Simulation summary

A neutral Cd vacancy in Lu4NiCd in F-43m (24-atom cell, from the pure elements) was studied in DFT-PBE (remark: doubtful: it includes the strain energy of another functional's geometry), where its E_f equals 1.83 eV. Antimony-site selenium in GaSb (1 in every 16 substituted) was studied in DFT-PBEsol, where its a-axis lattice constant equals 6.112 Å, its mean distance between the dopant and its 4 nearest neighbours equals 2.606 Å and its relative change in mean atomic volume equals -0.020 %. GeRh(100) surface in Pnma (5.7 Å slab) was studied in DFT-r2SCAN (remark: doubtful), where its average DOS within approximately ±0.2 eV of the Fermi level equals 0.580 states/eV per atom. Pb₄Se₄SnTe in R3m was studied in SevenNet-0 (machine-learned potential), where its elastic stiffness c44 equals 31.30 GPa and its ν (Hill average) equals 0.302.